Computed values

Within r2SCAN+D3(BJ), bismuth monoiodide (BiI) in Pm3̄m is found to have a density of states within about 0.2 eV of the Fermi level of 0.828 states/eV per atom, a mean Fermi velocity of 7.811 10⁵ m/s and an energy relative to the C2/m structure of 639.9 meV/atom.
Pd5AuIn4 in P4/mmm (+2% biaxial strain in the (100) plane) was studied in MS-B86bl, where its density of states within about 0.2 eV of the Fermi level equals 0.345 states/eV per atom.
VTaGe in I4/mmm was studied in DFT (PBEsol), where its density of states within about 0.2 eV of the Fermi level equals 0.844 states/eV per atom.
Within HSEsol, MnCrB8 in P2/m is found to have a density of states within about 0.2 eV of the Fermi level of 0.054 states/eV per atom, a spin polarisation near the Fermi level of 1.26 % and a largest spin moment on one atom of 0.863 μB.
Within DFT-LDA, Ir₂Ga₂Ge in P3̄m1 is found to have a density of states within about 0.2 eV of the Fermi level of 0.358 states/eV per atom.
Pd₂Se₃ in R3̄m was studied in rVV10, where its density of states within about 0.2 eV of the Fermi level equals 0.563 states/eV per atom, its shear modulus (Hill average) equals 24.54 GPa, its Young's modulus (Hill average) equals 66.09 GPa, its elastic constant C11 equals 109.9 GPa, its elastic constant C12 equals 61.50 GPa and its elastic constant C13 equals 56.40 GPa.
Ag2Al in Pmmn (-1.5% biaxial strain in the (001) plane, other dimensions held) was studied in hybrid DFT (HSE06), where its density of states within about 0.2 eV of the Fermi level equals 0.283 states/eV per atom.
WMo₂Te₆ in C2/m was studied in r2SCAN+rVV10 (remark: doubtful: the average over energy may be far from the value at the Fermi level itself, and can even change the other way), where its density of states within about 0.2 eV of the Fermi level equals 0.550 states/eV per atom.
Within mBEEF, Ru₂PtNiAl₄ in P4mm (on the lattice of Ru2CoNiAl4) is found to have a density of states within about 0.2 eV of the Fermi level of 0.335 states/eV per atom.
Within DFT (r2SCAN), CdHgZnTe3 in I4mm (at 1 GPa) is found to have a density of states within about 0.2 eV of the Fermi level of 0.427 states/eV per atom.
Within hybrid DFT (HSE06), Sc3O in P6322 is found to have a density of states within about 0.2 eV of the Fermi level of 0.601 states/eV per atom.
Within SOGGA, Ni₃Cu₂Zn₃ in Immm (-1.5% biaxial strain in the (001) plane) is found to have a density of states within about 0.2 eV of the Fermi level of 0.366 states/eV per atom.